Calculated properties

LaAsO₄ in I4₁/a, Mg_La | r²SCAN with HSE06 band edges | trap level Et − Ev (-1/0): 1.42 eV | trap depth Ec − Et (-1/0): 4.86 eV
PdP₂ in C2/c, S_P | hybrid DFT (HSE06) (remark: further charges may be stable) | trap level Et − Ev (0/+1): 1.00 eV | trap depth Ec − Et (0/+1): 0.00 eV
AlZnPSe in R3m, v_P | DD-RSH-CAM (remark: further charges may be stable) | trap level Et − Ev (+1/+3): 0.90 eV | trap depth Ec − Et (+1/+3): 2.31 eV | trap level Et − Ev (0/+1): 1.79 eV | trap depth Ec − Et (0/+1): 1.43 eV | trap level Et − Ev (-1/0): 1.88 eV | trap depth Ec − Et (-1/0): 1.33 eV
Ba₃Bi₂P₄O₁₆ in C2/c, F_O, 8f site at (0.07, 0.09, 0.05) | hybrid DFT (HSE06) | trap level Et − Ev (-1/+1): 4.06 eV | trap depth Ec − Et (-1/+1): 1.48 eV
AsF₅ in I4/m, v_F, site multiplicity 8, Wyckoff letter h, frac. coords 0.07 0.26 0 | r²SCAN+rVV10 with HSE06 band edges (remark: By its imaginary polar vibration the perfect crystal would distort at 0 K, and these numbers are for the undistorted form) | trap level Et − Ev (0/+1): 4.26 eV | trap depth Ec − Et (0/+1): 2.46 eV | trap level Et − Ev (-1/0): 4.52 eV | trap depth Ec − Et (-1/0): 2.20 eV
SnMg₄Se₆ in Cc, v_Sn | r²SCAN+rVV10 with HSE06 band edges (remark: further charges may be stable) | trap level Et − Ev (0/+2): 0.79 eV | trap depth Ec − Et (0/+2): 1.89 eV | trap level Et − Ev (-2/0): 1.86 eV | trap depth Ec − Et (-2/0): 0.82 eV
10H-ZnS, Znᵢ | r²SCAN with HSE06 band edges (remark: further charges may be stable) | trap level Et − Ev (+1/+2): 2.24 eV | trap depth Ec − Et (+1/+2): 1.14 eV | trap level Et − Ev (0/+1): 2.38 eV | trap depth Ec − Et (0/+1): 1.00 eV
CuBSe2 in Pna21, N on Se's site, site 4a at 0.06 0.6 0.66 | r²SCAN with HSE06 band edges | trap level Et − Ev (-1/0): 0.07 eV | trap depth Ec − Et (-1/0): 2.54 eV